SrY2RhO6 (P21/c, No. 14) by DFT (r2SCAN) -> per-atom electron population of the occupied Y(4d) states 1.2, centre of gravity of the occupied Y 4d states with respect to the top of the valence band -3.49 eV, per-atom electron population of the occupied Rh(4d) states 6.9, centre of gravity of the occupied Rh 4d states with respect to the top of the valence band -3.18 eV, per-atom electron population of the occupied O(2p) states 5.0, centre of gravity of the occupied O 2p states with respect to the top of the valence band -3.01 eV
Ba5P4 (Cmce) by r²SCAN+rVV10 -> mean atoms-in-molecules (AIM) charge on Ba 1.27 e, mean atoms-in-molecules (AIM) charge on P -1.59 e
Rh2TiSn (I4/mmm, No. 139) by DFT (r2SCAN) -> shear modulus of elasticity 77.5 GPa, Young modulus 206 GPa, Poisson's ratio ν 0.33, D_calc 9.96 g/cm^3, bulk modulus of elasticity 203 GPa, A^U 0.75
Zr2CoZn (P4/mmm) by DFT (r2SCAN) -> R at λ = 450 nm 46 %, R at λ = 550 nm 51 %, R at λ = 633 nm 54 %, R at λ = 650 nm 53 %
BaBiTaO6 (P-31c, No. 163) by DFT (r2SCAN) -> VB1–VB2 splitting 0.00 eV
Ca2Pt4AgSb3 (P-4m2, No. 115) by DFT (r2SCAN) -> mean atoms-in-molecules (AIM) charge on Ca 1.49 e, mean atoms-in-molecules (AIM) charge on Pt -1.02 e, mean atoms-in-molecules (AIM) charge on Ag 0.00 e, mean atoms-in-molecules (AIM) charge on Sb 0.37 e
CuPtF6 (Cc, No. 9) by DFT (r2SCAN) -> calculated minimum vertical gap between the valence and conduction bands 0.95 eV, calculated energy gap including spin-orbit interaction 0.89 eV
Sc4NiB14 (P4/mnc, No. 128) by DFT (r2SCAN) -> average Bader volume of Sc 9.9 Å³, average Bader volume of Ni 10.3 Å³, average Bader volume of B 9.1 Å³
RhZn5 (Cmmm) by DFT (r2SCAN) -> absorption cross section per unit volume of a small sphere in water from 400 to 700 nm 16 μm²/μm³, absorption cross section per unit volume of a small sphere in water from 700 to 1350 nm 4.3 μm²/μm³
V2Br3Cl (C2/m) by r²SCAN+U+rVV10 -> convex hull distance ΔE_hull 6 meV/atom, D_calc 4.19 g/cm^3
YRuCuGe2 (I-4m2, No. 119) by DFT (r2SCAN) -> formation energy per atom -0.53 eV per atom
Sr2Au3As (Fmmm, No. 69) by DFT (r2SCAN) -> R at λ = 450 nm 43 %, R at λ = 550 nm 49 %, R at λ = 633 nm 52 %, R at λ = 650 nm 53 %
SnSi7N10 (Pc) by DFT (r2SCAN) -> per-atom electron population of the occupied Sn(5s) states 1.8, centre of gravity of the occupied Sn 5s states with respect to the top of the valence band -4.45 eV, per-atom electron population of the occupied Sn(5p) states 1.1, centre of gravity of the occupied Sn 5p states with respect to the top of the valence band -2.44 eV, per-atom electron population of the occupied Si(3p) states 1.1, centre of gravity of the occupied Si 3p states with respect to the top of the valence band -5.40 eV
NaCmNb4O12 (I4/mmm, No. 139) by DFT (r2SCAN) -> principal component of the electric field gradient at the sodium site 0.05 ×10²¹ V/m², asymmetry parameter η of the Na EFG tensor 0.00, magnitude of the Na quadrupole coupling constant 0.126 MHz, highest Na NQR frequency 0.063 MHz, principal component of the electric field gradient at the niobium site 3.50 ×10²¹ V/m², asymmetry parameter η of the Nb EFG tensor 0.45
BaAu11Si (C2/m) by DFT (r2SCAN) -> minimum Au–Si interatomic distance 2.46 Å, shortest Au–Au distance 2.76 Å, minimum Ba–Au interatomic distance 3.43 Å
Bi2ZnTiO6 (Cm) by r²SCAN+rVV10 -> principal component of the electric field gradient at the zinc site 1.91 ×10²¹ V/m², asymmetry parameter η of the Zn EFG tensor 0.71, magnitude of the Zn quadrupole coupling constant 5.63 MHz, highest Zn NQR frequency 1.56 MHz, principal component of the electric field gradient at the titanium site 0.87 ×10²¹ V/m², asymmetry parameter η of the Ti EFG tensor 0.84